Computed values

According to r²SCAN, Ru substituting for Ti at the (011) twin boundary in C54 TiSi2 (one solute atom per 1.13 nm², with a the shortest axis and c the longest) (remark: not checked against measurements) has an impurity segregation energy at the most favourable site with respect to a substitutional lattice site in bulk TiSi2 (negative = exothermic) of 0.09 eV.